rupture by HF in an aqueous medium of the silicon-silicon bond in the Si(SiH₃)(SnH₃)(OH)-SiH₃ cluster used to model SiGeSn, 3 additional explicit water molecules, 1 M etchant, associative mechanism / LC-ωPBE-D3(BJ)/SMD//B3LYP-D4 (remark: this method missed its lab check) / Gibbs energy of the reactant complex relative to the separated reactants (25 °C): 22.0 kJ/mol / Gibbs energy of the first transition state relative to the separated reactants (Si-F forms and 2 H transfers, 25 °C): 63.4 kJ/mol / Gibbs energy of the intermediate relative to the separated reactants (adduct, 25 °C): 59.0 kJ/mol / Gibbs energy of the product complex relative to the separated reactants (25 °C): -67.6 kJ/mol
the aqueous cleavage of the Zn-O bond of Zn(OH)(H2O)2-OSn(OH)3 (a cluster model of an oxide of In, Ga, Zn or Sn, such as IGZO or ITO) by water, 3 further explicit waters, in pure water, hydrolysis / ωB97M-V/SMD//B3LYP-D4 (remark: this method missed its lab check; includes the metal's uptake of water; the metal may hold too few waters; forms with a further bridge, which can be much lower, were left out) / Gibbs energy of the reactant complex relative to the separated reactants (25 °C): -68.7 kJ/mol / Gibbs energy of the transition state relative to the separated reactants (Zn-O breaks, 25 °C): -44.4 kJ/mol / Gibbs energy of the product complex relative to the separated reactants (25 °C): -59.2 kJ/mol
Ge–O bond cleavage by aqueous F⁻ in Ge(OH)₃-OSi(OH)₃ (a cluster model of SiGe oxide), 3 additional explicit water molecules, 1 M etchant, associative mechanism / LC-ωPBE-D3(BJ)/SMD//B3LYP-D4 (remark: this method missed its lab check) / Gibbs energy of the reactant complex relative to the separated reactants (25 °C): -0.7 kJ/mol / Gibbs energy of the first transition state relative to the separated reactants (Ge-F forms, 25 °C): 11.2 kJ/mol / Gibbs energy of the intermediate relative to the separated reactants (adduct, 25 °C): -2.6 kJ/mol / Gibbs energy of the second transition state relative to the separated reactants (Ge-O breaks, 25 °C): 59.4 kJ/mol / Gibbs energy of the product complex relative to the separated reactants (25 °C): 6.3 kJ/mol